Simulation summary

crystal & symmetry & system & method & remark & result \\
\hline
surface-bound Al(CH$_3$CH(CH$_2$)CH$_3$)Cl$_2$ on NiAl (110), Al/Ni-terminated & - & - & rev-vdW-DF2 & - & zero-point energy change on adsorption (ΔZPE) -0.02 eV; net adsorbate charge (Bader partitioning of the electron density) -0.29 e; work function change upon adsorption at one adsorbate per 0.94 nm² -0.04 eV; highest harmonic vibrational frequency of the adsorbate 2989 cm⁻¹ \\
o-HfO$_2$ & Pca2$_1$ & Ag$_\text{Hf}$ defect & HSE06 & less sure for a partly filled d or f shell; the host's gap may be too narrow & acceptor level (0/-) above E$_v$ 1.14 eV; acceptor level (0/-) below E$_c$ 4.93 eV; double acceptor level (-/2-) above E$_v$ 1.84 eV; double acceptor level (-/2-) below E$_c$ 4.23 eV; triple acceptor level (2-/3-) above E$_v$ 2.98 eV; triple acceptor level (2-/3-) below E$_c$ 3.10 eV \\
clean copper (111) surface & - & reaction HexSH → SH* + C6H13* (HexSH = hexanethiol), surface cell area 0.88 nm² & r2SCAN+rVV10 & crowded by its periodic images & C–S separation at the saddle point for the bond that breaks 2.73 Å; lower limit of the transition-state imaginary frequency 145 cm⁻¹ \\
the gas-phase dissociation In(CH2SiMe3)Cl2⁺ → In(CH2SiMe3)Cl + Cl⁺ & - & - & ωB97M-V//ωB97X-D3(BJ) & not checked against measurements & reaction energy for dissociation at 0 K 7.79 eV \\
2H-AlN & - & C$_\text{i}$ defect, M$_{tot}$ = 1 μ_B at q = -1, M$_{tot}$ = 0 μ_B at q = -2, metastable state at q = -2 & DD-r2SCAN & such barriers missed their lab check, and real ones can be far lower & classical electron-capture energy barrier from the crossing of the configuration-coordinate curves, initial charge -1 0.03 eV; nonradiative electron capture barrier in the Marcus approximation, charge state -1 before capture 0.02 eV \\
Nb$_2$AlC MAX phase & - & - & RPBE & not checked against measurements & resistivity–mean free path product for transport along a, constant-λ approximation 10.3 ×10⁻¹⁶ Ω m²; ρ₀λ product along c (constant mean free path approximation) 37.3 ×10⁻¹⁶ Ω m²; directionally averaged resistivity–mean free path product, constant-λ approximation 13.6 ×10⁻¹⁶ Ω m² \\
InGaZnO$_4$ (amorphous, low density, 5.24 g/cm³) & - & O atom (neighbours Ga at 1.80 Å (which has 4 O), Zn at 1.93 Å (4 O), Zn at 1.93 Å (4 O); 2.57 Å from the defect) at an O vacancy holding one H (charge +1; as H on metal; the missing O was bonded to 1 Ga and 2 Zn; nearest metals Ga at 1.6 Å, Zn at 2.0 Å, Zn at 2.1 Å, Zn at 3.4 Å and Ga at 3.6 Å) & LAK on r2SCAN geometries & such values missed their lab check; a learned potential made the glass & NQCC C_Q for ¹⁷O 5.18 MHz; asymmetry parameter of the nuclear quadrupole interaction 0.44 \\
the gas-phase reaction LaCp2(OSiMe3) → LaCp2 + OSiMe3 & - & - & a collision-limit estimate on ωB97M(2)//PBE0-D3(BJ) & not checked against measurements & upper bound on log10(k∞/s⁻¹) at 200 °C -42.5; upper bound on log10(k∞/s⁻¹) at 300 °C -31.9; upper bound on log10(k∞/s⁻¹) at 400 °C -24.4 \\
gas-phase reaction CF3C(O)CCOH → CF3C(O)CCO + H & - & - & ωB97M-V//PBE0-D3(BJ) & not checked against measurements & reaction enthalpy at 298 K 293.5 kJ mol⁻¹ \\
Si dangling bond bonded to two Si atoms and one Ge atom near the interface of a HfO$_2$/SiO$_2$ gate stack on strained Si$_{0.75}$Ge$_{0.25}$(001), Si$_{0.75}$Ge$_{0.25}$ at the in-plane lattice constant of Si & - & 0.5 Å into the Si0.75Ge0.25 from interface 1, the upper (001) face of Si0.75Ge0.25 against SiO2, Fermi level at the VBM of Si0.75Ge0.25, against H2 molecules & HISS & one site in one model; not checked against measurements & formation energy starting from the H-saturated site, charge state q = +1 1.30 eV; formation energy starting from the H-saturated site, charge state q = 0 1.26 eV; formation energy starting from the H-saturated site, charge state q = -1 2.15 eV \\
Pt at the coincidence interface of Cu(111) with N-terminated TiN(111) & - & one solute atom per 0.66 nm², matched at 4:3 surface cells, rotated by 30°, TiN strained by -2.4% and -2.4% & RPBE & the same calculation in r2SCAN missed its lab check; an idealized interface, with no sites tried inside the TiN & effect of solute on work of separation, per solute atom, Rice-Wang (positive = cohesion-enhancing, negative = embrittling), TiN-side fracture surface carrying the solute 2.70 eV \\
borosilicate glass with four B to 15 Si (modelled as Si30B8O72) & - & reaction B-O + H2O → B-OH + H-O of one molecule with one B-O bond, at one 1.36 Å bond picked as typical, with the attacked B bonded to 3 O, and the leaving O to 1 B and 1 Si at an angle of 150° to the bond & rev-vdW-DF2 on r2SCAN+rVV10 geometries & barely checked against measurements; the glass is a bond-switching model; probably about 0.2 eV too low, to judge by coupled cluster on molecules & E(TS) − E(free molecule) − E(empty glass) 0.57 eV; ΔE‡ relative to the molecule's lowest minimum beside the bond 1.09 eV \\
a 3-layer stack of WS2 in AbA BcB CaC stacking & - & sites lettered from the bottom, anions in capitals & optB86b-vdW & not checked against measurements & valence band maximum with respect to the top-surface vacuum level -5.452 eV; CBM energy referenced to the top-surface vacuum level -4.211 eV \\
second intermediate in the aqueous cleavage of the Si-Si bond of SiH2(SiH3)-SiH3 (a cluster model of silicon) by F⁻ with NH4⁺ & - & 3 further explicit waters, etchant at 1 mol/L, its parts already together, associative path; at this point: with the bond broken and a new group on the center & ωB97M-V/SMD//B3LYP-D4 & - & IAO charge on the central Si atom 0.89 e; intrinsic atomic orbital (IAO) charge of the departing silicon -0.29 e; Wiberg index of the Si–F bond just formed 0.56 \\
cubic GaP & - & Al$_\text{Ga}$ defect, neutral, defect concentration 1 × 10²⁰ cm⁻³ & r2SCAN + T-matrix and Boltzmann transport & this method missed its lab check & average inverse relaxation time for phonon-defect scattering at 0.5 THz 0.0034 ns⁻¹; average inverse relaxation time for phonon-defect scattering at 1 THz 0.058 ns⁻¹; average inverse relaxation time for phonon-defect scattering at 1.5 THz 0.32 ns⁻¹; average inverse relaxation time for phonon-defect scattering at 2 THz 1.2 ns⁻¹; average inverse relaxation time for phonon-defect scattering at 3 THz 13 ns⁻¹ \\
gas-phase reaction H2O + SiF(OSiH3)3 → HF + Si(OH)(OSiH3)3 & - & second reactant: a molecular model of a fluoride; surface modeled: silica & r2SCAN-D4//ωB97X-D3(BJ) & not checked against measurements & activation enthalpy at 298 K relative to the separated reactants on the singlet surface 92.5 kJ mol⁻¹ \\